EuF7Sn (space group P21) by r2SCAN -> average net Bader charge per Eu atom 2.39 e, average net Bader charge per Sn atom 2.88 e, average net Bader charge per F atom -0.75 e
AsOsTe (space group P21/c) by r2SCAN -> average net Bader charge per Os atom -0.09 e, average net Bader charge per As atom -0.01 e, average net Bader charge per Te atom 0.10 e
Mg3Nb2O8 (space group C2/m) by r2SCAN -> average net Bader charge per Mg atom 1.77 e, average net Bader charge per Nb atom 2.73 e, average net Bader charge per O atom -1.34 e
MnRuSb6 (space group C2/m) by r2SCAN+rVV10 -> average net Bader charge per Mn atom 0.55 e, average net Bader charge per Ru atom -0.48 e, average net Bader charge per Sb atom -0.01 e
IrPtRh (space group P4/nmm) by r2SCAN -> average net Bader charge per Rh atom 0.15 e, average net Bader charge per Ir atom -0.03 e, average net Bader charge per Pt atom -0.13 e
Al2FeNi9 (space group P4/mmm) by r2SCAN -> average net Bader charge per Fe atom 0.53 e, average net Bader charge per Ni atom -0.51 e, average net Bader charge per Al atom 2.04 e
Ni7Pt4Ta (space group P-1) by r2SCAN -> average net Bader charge per Ta atom 1.57 e, average net Bader charge per Ni atom 0.14 e, average net Bader charge per Pt atom -0.63 e
CaHKO4Si (space group P21) by r2SCAN -> average net Bader charge per K atom 0.83 e, average net Bader charge per Ca atom 1.65 e, average net Bader charge per H atom 0.62 e, average net Bader charge per Si atom 3.29 e, average net Bader charge per O atom -1.60 e
Zr6CuAu (space group Pm-3) by r2SCAN -> average net Bader charge per Zr atom 0.67 e, average net Bader charge per Cu atom -1.64 e, average net Bader charge per Au atom -2.35 e
ScAlF6 (space group Fm-3m) by r2SCAN -> average net Bader charge per Sc atom 2.31 e, average net Bader charge per Al atom 2.65 e, average net Bader charge per F atom -0.83 e
CoTi5 (space group P63/mmc) by r2SCAN -> average net Bader charge per Ti atom 0.45 e, average net Bader charge per Co atom -2.18 e
BaLaAg5Al5 (space group Pmmm) by r2SCAN -> average net Bader charge per Ba atom 1.17 e, average net Bader charge per La atom 1.51 e, average net Bader charge per Ag atom -0.96 e, average net Bader charge per Al atom 0.43 e